According to r²SCAN+SOC, C40 NbSi2 (P6222) (remark: not checked against measurements) has a Fermi surface area summed over both spins of 15.1 Å⁻², a mean Fermi velocity of 4.91 ×10⁵ m/s and a density of states at the Fermi level of 0.332 states/(eV atom).
At the LAK level, rock-salt lutetium monosulfide (remark: not checked against measurements) shows a Fermi surface area summed over both spins of 32.6 Å⁻², a mean Fermi velocity of 10.5 ×10⁵ m/s and a density of states at the Fermi level of 0.405 states/(eV atom).
According to RPBE, LiRhIn2 (Fm-3m, no. 225) (remark: not checked against measurements) has a Fermi surface area summed over both spins of 31.3 Å⁻², a mean Fermi velocity of 8.97 ×10⁵ m/s and a density of states at the Fermi level of 0.397 states/(eV atom).
According to r²SCAN+SOC, β-dimolybdenum nitride (remark: not checked against measurements; the lattice has imaginary phonons at 295 K in one or more functionals) has a Fermi surface area summed over both spins of 37.1 Å⁻², a mean Fermi velocity of 4.53 ×10⁵ m/s and a density of states at the Fermi level of 0.672 states/(eV atom).
According to GGA-PBEsol, ZrNi2Al5 (I4/mmm, no. 139) (remark: not checked against measurements) has a Fermi surface area summed over both spins of 18.2 Å⁻², a mean Fermi velocity of 5.79 ×10⁵ m/s and a density of states at the Fermi level of 0.301 states/(eV atom).
At the r²SCAN level, C49 hafnium disilicide (remark: not checked against measurements) shows a Fermi surface area summed over both spins of 13.7 Å⁻², a mean Fermi velocity of 7.16 ×10⁵ m/s and a density of states at the Fermi level of 0.211 states/(eV atom).
According to r²SCAN+SOC, Al2Y (Fd-3m, no. 227) (remark: not checked against measurements) has a Fermi surface area summed over both spins of 17.5 Å⁻², a mean Fermi velocity of 4.97 ×10⁵ m/s and a density of states at the Fermi level of 0.578 states/(eV atom).
According to r²SCAN+SOC, YAu2 (I4/mmm, no. 139) (remark: not checked against measurements) has a Fermi surface area summed over both spins of 18.8 Å⁻², a mean Fermi velocity of 7.58 ×10⁵ m/s and a density of states at the Fermi level of 0.346 states/(eV atom).
At the LAK level, Pd2B (Pnnm, no. 58) (remark: not checked against measurements) shows a Fermi surface area summed over both spins of 25.3 Å⁻², a mean Fermi velocity of 8.48 ×10⁵ m/s and a density of states at the Fermi level of 0.255 states/(eV atom).
According to GGA-PBEsol, 4H-silver (P6_3/mmc, no. 194) (remark: not checked against measurements) has a Fermi surface area summed over both spins of 36.0 Å⁻², a mean Fermi velocity of 14.0 ×10⁵ m/s and a density of states at the Fermi level of 0.271 states/(eV atom).
According to RPBE, bcc magnesium (remark: not checked against measurements; the lattice has imaginary phonons at 295 K in one or more functionals) has a Fermi surface area summed over both spins of 35.6 Å⁻², a mean Fermi velocity of 12.4 ×10⁵ m/s and a density of states at the Fermi level of 0.436 states/(eV atom).
At the r²SCAN+SOC level, full-Heusler LiRhGa2 (remark: not checked against measurements) shows a Fermi surface area summed over both spins of 37.0 Å⁻², a mean Fermi velocity of 9.49 ×10⁵ m/s and a density of states at the Fermi level of 0.342 states/(eV atom).
At the r²SCAN+SOC level, vanadium aluminum carbide MAX phase (P6_3/mmc, no. 194) (remark: not checked against measurements) shows a Fermi surface area summed over both spins of 26.3 Å⁻², a mean Fermi velocity of 3.95 ×10⁵ m/s and a density of states at the Fermi level of 0.627 states/(eV atom).
At the GGA-PBEsol level, Li2IrIn (F-43m, no. 216) (remark: not checked against measurements) shows a Fermi surface area summed over both spins of 26.9 Å⁻², a mean Fermi velocity of 8.52 ×10⁵ m/s and a density of states at the Fermi level of 0.306 states/(eV atom).
According to RPBE, D011 Al3Ni (remark: not checked against measurements) has a Fermi surface area summed over both spins of 20.2 Å⁻², a mean Fermi velocity of 7.29 ×10⁵ m/s and a density of states at the Fermi level of 0.300 states/(eV atom).
According to r²SCAN, ScCu2 (I4/mmm) (remark: not checked against measurements) has a Fermi surface area summed over both spins of 21.9 Å⁻², a mean Fermi velocity of 6.30 ×10⁵ m/s and a density of states at the Fermi level of 0.366 states/(eV atom).
At the r²SCAN level, YPd2Si2 (I4/mmm) (remark: not checked against measurements) shows a Fermi surface area summed over both spins of 27.2 Å⁻², a mean Fermi velocity of 7.11 ×10⁵ m/s and a density of states at the Fermi level of 0.419 states/(eV atom).
According to LAK, Al3Ir (P63/mmc) (remark: not checked against measurements; the lattice has imaginary phonons at 295 K in one or more functionals) has a Fermi surface area summed over both spins of 11.1 Å⁻², a mean Fermi velocity of 6.66 ×10⁵ m/s and a density of states at the Fermi level of 0.225 states/(eV atom).
At the RPBE level, L12 ZrRh3 (remark: not checked against measurements) shows a Fermi surface area summed over both spins of 41.2 Å⁻², a mean Fermi velocity of 5.10 ×10⁵ m/s and a density of states at the Fermi level of 0.947 states/(eV atom).
At the LAK level, hexagonal close-packed rhenium (remark: not checked against measurements; the lattice has imaginary phonons at 295 K in one or more functionals) shows a Fermi surface area summed over both spins of 47.6 Å⁻², a mean Fermi velocity of 7.08 ×10⁵ m/s and a density of states at the Fermi level of 0.671 states/(eV atom).
At the r²SCAN+SOC level, L12 ScPd3 (remark: not checked against measurements) shows a Fermi surface area summed over both spins of 25.2 Å⁻², a mean Fermi velocity of 5.63 ×10⁵ m/s and a density of states at the Fermi level of 0.612 states/(eV atom).
According to RPBE, TiCr2 (Fd-3m, no. 227) (remark: not checked against measurements) has a Fermi surface area summed over both spins of 23.0 Å⁻², a mean Fermi velocity of 4.22 ×10⁵ m/s and a density of states at the Fermi level of 0.536 states/(eV atom).
According to r²SCAN+SOC, CaRh2Ge2 (I4/mmm, no. 139) (remark: not checked against measurements) has a Fermi surface area summed over both spins of 16.6 Å⁻², a mean Fermi velocity of 7.09 ×10⁵ m/s and a density of states at the Fermi level of 0.273 states/(eV atom).
According to RPBE, PdAl2 (Fm-3m, no. 225) (remark: not checked against measurements) has a Fermi surface area summed over both spins of 38.0 Å⁻², a mean Fermi velocity of 11.1 ×10⁵ m/s and a density of states at the Fermi level of 0.397 states/(eV atom).
According to RPBE, PtCd (P4/mmm, no. 123) (remark: not checked against measurements) has a Fermi surface area summed over both spins of 25.9 Å⁻², a mean Fermi velocity of 11.2 ×10⁵ m/s and a density of states at the Fermi level of 0.289 states/(eV atom).
At the RPBE level, phi-AgIn2 (I4/mcm, no. 140) (remark: not checked against measurements) shows a Fermi surface area summed over both spins of 29.5 Å⁻², a mean Fermi velocity of 11.5 ×10⁵ m/s and a density of states at the Fermi level of 0.429 states/(eV atom).
At the RPBE level, Ni2NbAl (Fm-3m, no. 225) (remark: not checked against measurements; the lattice has imaginary phonons at 295 K in one or more functionals) shows a Fermi surface area summed over both spins of 23.5 Å⁻², a mean Fermi velocity of 3.54 ×10⁵ m/s and a density of states at the Fermi level of 0.596 states/(eV atom).
At the r²SCAN (VASP) level, fluorite-type cobalt disilicide (remark: not checked against measurements) shows a Fermi surface area summed over both spins of 32.7 Å⁻², a mean Fermi velocity of 8.18 ×10⁵ m/s and a density of states at the Fermi level of 0.321 states/(eV atom).
According to TASK, L12 zirconium trialuminide (remark: not checked against measurements) has a Fermi surface area summed over both spins of 30.1 Å⁻², a mean Fermi velocity of 9.84 ×10⁵ m/s and a density of states at the Fermi level of 0.374 states/(eV atom).
At the HSE level, ThCr2Si2-type ScCo2Si2 (remark: not checked against measurements; this method has a lower state, which isn't used) shows a Fermi surface area summed over both spins of 20.5 Å⁻², a mean Fermi velocity of 7.44 ×10⁵ m/s and a density of states at the Fermi level of 0.238 states/(eV atom).
According to TASK, Pd5AgP (P4/mmm, no. 123) (remark: not checked against measurements) has a Fermi surface area summed over both spins of 23.0 Å⁻², a mean Fermi velocity of 7.12 ×10⁵ m/s and a density of states at the Fermi level of 0.336 states/(eV atom).
At the HSE level, L10 titanium aluminide (remark: not checked against measurements) shows a Fermi surface area summed over both spins of 31.7 Å⁻², a mean Fermi velocity of 5.88 ×10⁵ m/s and a density of states at the Fermi level of 0.569 states/(eV atom).